Simulation summary

orthorhombic WRuO4 (Cmmm, orthorhombic) by DFT (PBE) → mean atomic volume 11.1 A^3/atom